First-principles data

## CoNbScSi₂ (C2/m, No. 12)
r2SCAN results
average distance from the Nb site to its 15 nearest neighbors: 3.028 angstrom